1. SrCoP2O7 [P2_1/c, No. 14]: r²SCAN+U mean phonon frequency (Sr) 131 cm-1, mean phonon frequency (Co) 198 cm-1, mean phonon frequency (P) 642 cm-1, mean phonon frequency (O) 517 cm-1
2. yttrium indium selenide (YIn3Se4) [R-3m, No. 166]: r²SCAN+rVV10 mean phonon frequency (Y) 143 cm-1, mean phonon frequency (In) 70 cm-1, mean phonon frequency (Se) 119 cm-1
3. magnesium cadmium sulfide (MgCd3S4) [P-43m, No. 215]: r²SCAN+rVV10 mean phonon frequency (Mg) 259 cm-1, mean phonon frequency (Cd) 100 cm-1, mean phonon frequency (S) 249 cm-1
4. BaInIO6 [P312, No. 149]: DFT (r2SCAN) mean phonon frequency (Ba) 93 cm-1, mean phonon frequency (In) 174 cm-1, mean phonon frequency (I) 271 cm-1, mean phonon frequency (O) 442 cm-1
5. Cu3TaTeSe2S [Cm, No. 8]: DFT (r2SCAN) mean phonon frequency (Cu) 130 cm-1, mean phonon frequency (Ta) 158 cm-1, mean phonon frequency (Te) 123 cm-1, mean phonon frequency (Se) 163 cm-1, mean phonon frequency (S) 277 cm-1
6. Ca(ClO2)2 [Ccce, No. 68]: r²SCAN+rVV10 mean phonon frequency (Ca) 211 cm-1, mean phonon frequency (Cl) 323 cm-1, mean phonon frequency (O) 384 cm-1
7. silver copper selenide (AgCuSe) [Cmcm, No. 63]: DFT (r2SCAN) mean phonon frequency (Ag) 71 cm-1, mean phonon frequency (Cu) 116 cm-1, mean phonon frequency (Se) 152 cm-1
8. AgBiZnO4 [Imma]: DFT (r2SCAN) mean phonon frequency 270 cm-1, Debye temperature of the mean phonon frequency 517 K, widest phonon gap 0 cm-1, zero point energy 50.2 meV/atom, isochoric specific heat at 298 K 0.330 J/(g K)
9. CoBO3 [R-3c, No. 167]: r²SCAN+U mean phonon frequency (Co) 343 cm-1, mean phonon frequency (B) 895 cm-1, mean phonon frequency (O) 596 cm-1
10. Ba3MnSb2O6 [P-3m1, No. 164]: r²SCAN+U mean phonon frequency (Ba) 96 cm-1, mean phonon frequency (Mn) 190 cm-1, mean phonon frequency (Sb) 152 cm-1, mean phonon frequency (O) 317 cm-1
11. Gd3InO6 [R-3]: DFT (r2SCAN) mean phonon frequency (Gd) 144 cm-1, mean phonon frequency (In) 176 cm-1, mean phonon frequency (O) 388 cm-1
12. strontium tin arsenide (SrSn2As2) [R-3m, No. 166]: r²SCAN+rVV10 mean phonon frequency (Sr) 111 cm-1, mean phonon frequency (Sn) 98 cm-1, mean phonon frequency (As) 142 cm-1